First-principles data

monoclinic Sc6CN2(001) surface (space group C2/m), N-terminated, with Sc, Sc and N beneath and, on the other side, Sc-terminated, with Sc and C beneath by r²SCAN => mean surface energy γ 1.93 J m⁻², mean direction-averaged surface stress (tensile positive) 0.5 N/m
aeschynite-type YCrWO6(001) surface, terminated by half a plane of YO2, with O beneath by r²SCAN+U => mean surface energy γ 1.51 J m⁻², E_SS − E_V (filled surface states) 1.05 eV, mean direction-averaged surface stress (tensile positive) 0.5 N/m
monoclinic Cd2Ge2As3P(11-1) surface (space group C2), CdAs-terminated, with Ge beneath and, on the other side, As-terminated, with CdGe beneath by r²SCAN+rVV10 => mean surface energy γ 0.75 J m⁻², mean direction-averaged surface stress (tensile positive) 0.9 N/m
orthorhombic Y4GaCBi(110) surface (space group Cmcm), Ga-terminated, with Y beneath and, on the other side, C-terminated, with YBi beneath by r²SCAN => mean surface energy γ 1.20 J m⁻², mean direction-averaged surface stress (tensile positive) 0.6 N/m
hexagonal CaScMg6(10-11) surface (space group P-6m2), ScMg-terminated, with CaMg beneath and, on the other side, terminated by 2 Mg, with 2 Mg and CaMg beneath by r²SCAN => mean surface energy γ 0.88 J m⁻², mean direction-averaged surface stress (tensile positive) 0.4 N/m
Zr3AlC2 MAX phase(10-10) surface, ZrAl-terminated, with ZrC beneath and, on the other side, ZrC-terminated, with ZrC beneath by r²SCAN => mean surface energy γ 2.65 J m⁻², mean direction-averaged surface stress (tensile positive) 0.5 N/m
austenitic Ni2FeGa(100) surface, terminated by 2 Ni, with FeGa beneath and, on the other side, FeGa-terminated, with 2 Ni beneath by r²SCAN => mean surface energy γ 2.25 J m⁻², mean direction-averaged surface stress (tensile positive) 3.3 N/m
orthorhombic Mg2RhZn(110) surface (space group Cmcm), terminated by 2 Zn, with Mg beneath and, on the other side, Mg-terminated, with Rh beneath by r²SCAN => mean surface energy γ 1.38 J m⁻², mean direction-averaged surface stress (tensile positive) 1.1 N/m
monoclinic ordered AgTe1.5S0.5(100) surface (space group Cc), Ag-terminated, with AgTe beneath and, on the other side, Te2S-terminated, with AgTe beneath by r²SCAN+rVV10 => mean surface energy γ 0.40 J m⁻², mean direction-averaged surface stress (tensile positive) 0.1 N/m
hexagonal SmOs2(0001) surface (space group P6_3/mmc), Os-terminated, with Sm beneath and, on the other side, Sm-terminated, with 3 Os beneath by r²SCAN => mean surface energy γ 1.99 J m⁻², mean direction-averaged surface stress (tensile positive) 0.8 N/m
hexagonal Ti5Si3B(0001) surface (space group P6_3/mcm), Ti3Si3-terminated, with Ti2B beneath and, on the other side, Ti2B-terminated, with Ti3Si3 beneath by r²SCAN => mean surface energy γ 2.36 J m⁻², mean direction-averaged surface stress (tensile positive) 0.9 N/m
triclinic Sr2La2MgRuO8(012) surface (space group P-1), terminated by 2.5 O (out of 4 O), with Sr2La2MgRuO4 beneath and, on the other side, terminated by 1.5 O (out of 4 O), with Sr2La2MgRuO4 beneath by r²SCAN => mean surface energy γ 1.18 J m⁻², mean direction-averaged surface stress (tensile positive) 0.6 N/m
hexagonal La2Mn3Cu9P7(11-20) surface (space group P-6), MnCu-terminated, with Cu beneath and, on the other side, P-terminated, with CuP beneath by r²SCAN => mean surface energy γ 1.20 J m⁻², mean direction-averaged surface stress (tensile positive) 1.2 N/m
monoclinic NaCu2(SeO4)2(OH)2(20-3) surface (space group C2/m), terminated by OH (out of O5H), with 4 O (out of O5H) and Se beneath by r²SCAN => mean surface energy γ 0.26 J m⁻², lowest empty surface level below the bottom of the conduction band 0.20 eV, mean direction-averaged surface stress (tensile positive) 0.4 N/m
tetragonal SrRuIrAs2(103) surface (space group I-4m2), Ru-terminated, with As beneath and, on the other side, Ir-terminated, with As beneath by r²SCAN => mean surface energy γ 0.99 J m⁻², mean direction-averaged surface stress (tensile positive) 0.3 N/m
Ba4SrGa5Sn (space group P-6m2), (10-11) surface, ending in BaGa over BaSr and, on the other side, ending in BaGa over Ba by r²SCAN => mean surface energy γ 0.62 J m⁻², mean direction-averaged surface stress (tensile positive) 0.5 N/m
hexagonal MnPtGa(10-10) surface, terminated by 2 Mn, with PtGa beneath and, on the other side, PtGa-terminated, with PtGa beneath by r²SCAN => mean surface energy γ 1.74 J m⁻², mean direction-averaged surface stress (tensile positive) 1.3 N/m
tetragonal Zr3GeO8(101) surface (space group I-42m), O-terminated, with Zr beneath by r²SCAN => mean surface energy γ 1.67 J m⁻², E_SS − E_V (filled surface states) 0.15 eV, lowest empty surface level below the bottom of the conduction band 0.38 eV, mean direction-averaged surface stress (tensile positive) 1.9 N/m
orthorhombic ordered Mg0.75Hg0.25S(100) surface (space group Pmn2_1), Mg2S2-terminated, with MgHgS2 beneath and, on the other side, MgHgS2-terminated, with Mg2S2 beneath by r²SCAN => mean surface energy γ 0.53 J m⁻², E_SS − E_V (filled surface states) 0.11 eV, mean direction-averaged surface stress (tensile positive) 0.1 N/m
tetragonal La2Rh3IrGe4(101) surface (space group P-4m2), terminated by half a plane of La, with RhIr beneath and, on the other side, terminated by half a plane of La, with 2 Rh beneath by r²SCAN => mean surface energy γ 1.48 J m⁻², mean direction-averaged surface stress (tensile positive) 0.3 N/m
cubic La5Ru3Al2(110) surface (space group I2_13), Al-terminated, with Ru beneath and, on the other side, LaAl-terminated, with La beneath by r²SCAN => mean surface energy γ 1.07 J m⁻², mean direction-averaged surface stress (tensile positive) 0.5 N/m
rhombohedral Ti2Ru3As2(10-11) surface (space group R3m), As-terminated, with Ru, Ti, Ru, As and Ru beneath and, on the other side, Ti-terminated, with Ru, As, Ru, Ti and Ru beneath by r²SCAN => mean surface energy γ 2.04 J m⁻², mean direction-averaged surface stress (tensile positive) 1.8 N/m
B2 YCd (space group Pm-3m), (100) surface, ending in Y over Cd and, on the other side, ending in Cd over Y by r²SCAN => mean surface energy γ 1.25 J m⁻², mean direction-averaged surface stress (tensile positive) 1.1 N/m
monoclinic Ag2TeSeS2(11-1) surface (space group Cc), terminated by 0.5 Ag (out of AgSe), with S beneath and, on the other side, terminated by Ag0.5Se (out of AgSe), with Ag beneath by r²SCAN+rVV10 => mean surface energy γ 0.42 J m⁻², mean direction-averaged surface stress (tensile positive) 0.0 N/m
orthorhombic TiSn7O16(110) surface (space group Immm), terminated by 4 O, with TiSn3 beneath and, on the other side, terminated by 4 O, with 4 Sn beneath by r²SCAN => mean surface energy γ 1.37 J m⁻², mean direction-averaged surface stress (tensile positive) 1.6 N/m
cubic Sc6Pd7Al16(110) surface (space group Fm-3m), terminated by half a plane of Al, with 2 Sc beneath and, on the other side, terminated by half a plane of Al, with Sc2Pd3Al8 beneath by r²SCAN => mean surface energy γ 1.50 J m⁻², mean direction-averaged surface stress (tensile positive) 1.8 N/m
CaAlSiH (space group P3m1), (10-10) surface, ending in AlH over Si and, on the other side, ending in Ca over Si by r²SCAN => mean surface energy γ 0.96 J m⁻², lowest empty surface level below the bottom of the conduction band 0.31 eV, mean direction-averaged surface stress (tensile positive) 1.5 N/m
cubic ZrB12(110) surface (space group Fm-3m), terminated by 5 B, with 5 B beneath and, on the other side, ZrB2-terminated, with 5 B beneath by r²SCAN => mean surface energy γ 2.87 J m⁻², mean direction-averaged surface stress (tensile positive) 1.6 N/m
CaCu2Si2 (space group I4/mmm), (101) surface, ending in Cu over Si and, on the other side, ending in Ca over Cu by r²SCAN => mean surface energy γ 1.37 J m⁻², mean direction-averaged surface stress (tensile positive) 0.3 N/m
monoclinic FeCoSn2(001) surface (space group P2/m), terminated by half a plane of CoSn, with Sn and 2 Fe beneath and, on the other side, terminated by half a plane of CoSn, with Sn and FeCo beneath by r²SCAN => mean surface energy γ 1.11 J m⁻², mean direction-averaged surface stress (tensile positive) 1.1 N/m
cubic In3SeS3(211) surface (space group I-43m), In2S2-terminated, with In3SeS3 beneath and, on the other side, terminated by 2 S, with In3SeS3 beneath by r²SCAN => mean surface energy γ 0.28 J m⁻², mean direction-averaged surface stress (tensile positive) 0.3 N/m
orthorhombic NbW5(010) surface (space group Cmmm), terminated by half a plane of NbW, with 2 W beneath by r²SCAN => mean surface energy γ 4.06 J m⁻², mean direction-averaged surface stress (tensile positive) 2.7 N/m